DFT results

clean W(110), tetrakis(dimethylamido)hafnium adsorbed on a full inhibitor layer of methanesulfonic acid (bound by MeSO3H → CH3SO3* + ½ H2; 6.1 per nm²), 1.48 nm² periodic slab, gas held at 10 Pa by transition-state theory on optB88-vdW//r2SCAN+rVV10 (remark: not checked against measurements; with estimated vibrations) => lg θ_eq for molecular adsorption at 250 °C, with no reactions considered -6.9
bare Cu(111), bis(ethylcyclopentadienyl)ruthenium adsorbed on a full inhibitor layer of iodoethane (bound by EtI → C2H5* + I*; 2.7 per nm²), 1.48 nm² cell, gas at 10 Pa by transition-state theory on r2SCAN+rVV10 (remark: not checked against measurements; with estimated vibrations) => lg θ_eq for molecular adsorption at 250 °C, with no reactions considered -8.2